LiCdCoF₆ [P3̄1c, #163], AFM, alternating (0001) planes
functional: GGA-PBE
volume: 12.5 Å³ per atom

SnGeSi₄N₈ [Pm, #6], +3% (001) biaxial strain, out-of-plane dimension fixed
functional: GGA-PBE
hole mass (harmonic mean over directions): 1.218 m_e
mean in-plane stress, positive in tension: 11.86 GPa